Q: What does B3LYP-D4/C-PCM with no outer waters give for [Ce(SO4)2(H2O)5](aq) (distorted capped square antiprismatic, singlet, ligand bound by 4 sulfuryl O; ligand, in any protonation state: sulfate)?
A: The shortest bond length from Ce to the ligand's sulfuryl O is 2.346 Å, the longest bond length from Ce to the ligand's sulfuryl O is 2.389 Å, the distance from Ce to the nearest coordinated water oxygen is 2.499 Å and the d_max(Ce–OH2) is 2.548 Å.